Simulation summary

With DFT-PBE, we obtain for zincblende SiGe (biaxial ε∥ = +1.2%, (110) plane) a wavenumber of the lowest-lying optical phonon at the Brillouin zone centre (negative if imaginary) of 388.9 cm^-1.